{"compound": "tetragonal AlAuCu₂", "space_group": "P4/mmm", "system": "lattice fixed to that of Pd₂AuAl", "method": "DFT-r2SCAN", "average DOS within approximately ±0.2 eV of the Fermi level [states/eV per atom]": 0.267, "average Fermi velocity [10⁵ m/s]": 9.211, "elastic modulus C11 [GPa]": 123.9, "elastic modulus C12 [GPa]": 70.88, "elastic modulus C13 [GPa]": 85.98, "elastic modulus C33 [GPa]": 75.41}
{"compound": "YNi4GaAl2", "space_group": "R-3m", "method": "optB88-vdW", "average DOS within approximately ±0.2 eV of the Fermi level [states/eV per atom]": 0.427}
{"compound": "Mn4NiAl5", "space_group": "P4/mmm", "method": "LAK", "average DOS within approximately ±0.2 eV of the Fermi level [states/eV per atom]": 0.515, "degree of spin polarisation around E_F [%]": -14.71, "maximum spin magnetic moment on a single atom [μ_B]": 3.033}
{"compound": "Sr2Ag2PSb", "space_group": "P-6m2", "method": "BLYP", "average DOS within approximately ±0.2 eV of the Fermi level [states/eV per atom]": 0.042}
{"compound": "PtCoCu2Al6", "space_group": "P3m1", "method": "DFT-PBEsol", "average DOS within approximately ±0.2 eV of the Fermi level [states/eV per atom]": 0.238}
{"compound": "orthorhombic B₂Ir₂Y", "space_group": "Fddd", "method": "SCAN", "average DOS within approximately ±0.2 eV of the Fermi level [states/eV per atom]": 0.414}
{"compound": "orthorhombic CuIn₂Sb", "space_group": "Amm2", "method": "DFT-PBEsol", "remark": "doubtful", "average DOS within approximately ±0.2 eV of the Fermi level [states/eV per atom]": 0.326}
{"compound": "A15 PtV₃", "space_group": "Pm3̄n", "method": "DFT-PBEsol", "average DOS within approximately ±0.2 eV of the Fermi level [states/eV per atom]": 1.427}
{"compound": "B2 RhTi", "method": "DFT-PBEsol", "average DOS within approximately ±0.2 eV of the Fermi level [states/eV per atom]": 1.401, "average Fermi velocity [10⁵ m/s]": 3.509}
{"compound": "orthorhombic Re₄SiTi₃", "space_group": "Pmmm", "method": "MVS", "average DOS within approximately ±0.2 eV of the Fermi level [states/eV per atom]": 0.752}
{"compound": "tetragonal Co₄Ni₄Pt", "space_group": "I4/mmm", "method": "DFT-r2SCAN", "average DOS within approximately ±0.2 eV of the Fermi level [states/eV per atom]": 0.840, "degree of spin polarisation around E_F [%]": -66.44, "maximum spin magnetic moment on a single atom [μ_B]": 1.961}
{"compound": "ZrNbC2", "space_group": "P-6m2", "system": "at 5 GPa", "method": "DFT (LDA)", "average DOS within approximately ±0.2 eV of the Fermi level [states/eV per atom]": 0.476, "average Fermi velocity [10⁵ m/s]": 4.695}
{"compound": "hexagonal BiNaSn", "space_group": "P6₃mc", "system": "lattice fixed to that of NaSnSb", "method": "DFT-HSE06", "average DOS within approximately ±0.2 eV of the Fermi level [states/eV per atom]": 0.057}
{"compound": "monoclinic Te₄TiZr", "space_group": "P2/m", "system": "+2.4% (100) biaxial strain", "method": "HSE06+D3(BJ)", "remark": "doubtful: the average over energy may be far from the value at the Fermi level itself, and can even change the other way", "average DOS within approximately ±0.2 eV of the Fermi level [states/eV per atom]": 0.182}
{"compound": "trigonal CNb₂", "space_group": "P3̄m1", "system": "lattice fixed to that of CV₂", "method": "DFT-PBEsol", "average DOS within approximately ±0.2 eV of the Fermi level [states/eV per atom]": 0.501, "average Fermi velocity [10⁵ m/s]": 5.244}
{"compound": "tetragonal AlFeGa", "space_group": "P4₂/mmc", "method": "DFT-r2SCAN", "remark": "not the ground state", "average DOS within approximately ±0.2 eV of the Fermi level [states/eV per atom]": 0.315, "degree of spin polarisation around E_F [%]": 14.42, "VRH shear modulus G [GPa]": 70.32, "E_VRH [GPa]": 175.5, "elastic modulus C11 [GPa]": 257.2, "elastic modulus C12 [GPa]": 4.75}
{"compound": "WRh3", "space_group": "P63/mmc", "method": "WC", "average DOS within approximately ±0.2 eV of the Fermi level [states/eV per atom]": 0.747}
{"compound": "Ca2MgPt4Ge3", "space_group": "P-4m2", "system": "-1% biaxial strain in the (110) plane", "method": "DFT-r2SCAN", "average DOS within approximately ±0.2 eV of the Fermi level [states/eV per atom]": 0.507, "E(ε) − E(0) [meV atom⁻¹]": -0.478, "average of the two in-plane principal stresses (tension taken as positive) [GPa]": 0.052}
{"compound": "Y4AgAuZn2", "space_group": "Pmm2", "method": "BLYP", "average DOS within approximately ±0.2 eV of the Fermi level [states/eV per atom]": 0.793}
{"compound": "rhombohedral BiCZr₆", "space_group": "R3̄", "method": "DFT-HSE06", "average DOS within approximately ±0.2 eV of the Fermi level [states/eV per atom]": 0.319, "VRH shear modulus G [GPa]": 61.85, "E_VRH [GPa]": 156.9, "elastic modulus C11 [GPa]": 197.2, "elastic modulus C12 [GPa]": 65.97, "elastic modulus C13 [GPa]": 73.42}
{"compound": "tetragonal Ag₂Al₂NiRu₃", "space_group": "P4/mmm", "method": "DFT-r2SCAN", "average DOS within approximately ±0.2 eV of the Fermi level [states/eV per atom]": 0.528, "degree of spin polarisation around E_F [%]": -33.91, "maximum spin magnetic moment on a single atom [μ_B]": 1.853}
{"compound": "V2OF5", "space_group": "C2", "system": "-2.4% biaxial strain in the (001) plane", "method": "DFT-r2SCAN", "remark": "doubtful: the run may have ended in a false, metastable or unconverged electronic or spin state", "average DOS within approximately ±0.2 eV of the Fermi level [states/eV per atom]": 0.427, "E(ε) − E(0) [meV atom⁻¹]": 2.830}
{"compound": "tetragonal Co₄PSi₃Y₂", "space_group": "P4mm", "system": "FM spin arrangement", "method": "SOGGA", "average DOS within approximately ±0.2 eV of the Fermi level [states/eV per atom]": 0.621, "degree of spin polarisation around E_F [%]": 15.10, "maximum spin magnetic moment on a single atom [μ_B]": 0.295}
{"compound": "TiNbN2", "space_group": "P4/mmm", "system": "+1.6% biaxial strain in the (001) plane", "method": "mBEEF", "average DOS within approximately ±0.2 eV of the Fermi level [states/eV per atom]": 0.468, "average Fermi velocity [10⁵ m/s]": 7.843, "average of the two in-plane principal stresses (tension taken as positive) [GPa]": 10.52}